Simulation summary

According to PBE, ordered PbS$_{0.5}$Se$_{0.5}$ (space group Pmm2) (+1% uniaxial deformation along [010]) has a longest S bond length in the first coordination shell of 3.221 Å and a strain averaged over the two transverse directions of -0.107 %.

According to PET-OMat-S (machine-learned potential), Co$_{2}$Fe$_{4}$NiPt (space group Amm2) (-2.4% uniaxial deformation along [100]) (remark: doubtful: it relaxed to a cell whose proportions differ from the given one's by over 8%) has an atomic volume of 12.1 A^3/atom.

According to PBE+U, Ca$_{4}$Ni$_{6}$O$_{16}$W (space group Fmm2) has an atomic volume of 16.7 A^3/atom.

According to PBE, HfTi3NbN5 (space group R3m) (+1% biaxial strain in the (0001) plane) has an atomic volume of 10.4 A^3/atom.

At the LDA level, GeO$_{3}$Zn$_{2}$ (space group P6$_{3}$mc) shows a hole effective mass (harmonic mean over directions) of 2.757 m₀.

According to PBE, Co$_{2}$FeZn (space group P4/mmm) (remark: doubtful) has a lattice parameter c of 5.708 Å.

According to PBE, O$_{6}$SnSr$_{2}$Ti (space group Fm-3m) has a Hill-averaged shear modulus G$_{H}$ of 92.37 GPa, a modulus of elasticity (Hill average) of 231.3 GPa, an elastic stiffness constant C$_{11}$ of 286.6 GPa, an elastic stiffness constant C$_{12}$ of 89.81 GPa and an elastic stiffness constant C$_{44}$ of 88.57 GPa.

At the PET-MAD-S 1.6 (machine-learned potential) level, Ge$_{2}$Pb (space group P-6m2) shows a Hill-averaged shear modulus G$_{H}$ of 22.00 GPa, a modulus of elasticity (Hill average) of 57.41 GPa, an elastic stiffness constant C$_{11}$ of 81.35 GPa, an elastic stiffness constant C$_{12}$ of 35.17 GPa, an elastic stiffness constant C$_{13}$ of 29.04 GPa and an elastic stiffness constant C$_{33}$ of 92.56 GPa.

According to PBEsol, AgCoCu (space group P3m1) (remark: not the ground state) has a total magnetic moment per atom of 0.53 μB per atom.

At the PBEsol level, NaPb$_{3}$ (space group P4/mmm) (remark: doubtful) shows a DOS within ~0.2 eV of E$_{F}$ of 0.504 states/eV per atom and a mean carrier speed at the Fermi energy of 5.497 10⁵ m/s.

At the HSE06@PBE level, As$_{2}$CsF$_{12}$Tl (space group P-1) ((001) plane strained biaxially by -1.2%) shows a computed VBM–CBM gap of 6.14 eV.

According to PBEsol, CoCuAl5 (space group Cm) (-0.5% biaxial strain in the (010) plane) has a longest Al bond length in the first coordination shell of 3.003 Å and an out-of-plane strain normal to (010) of 0.602 %.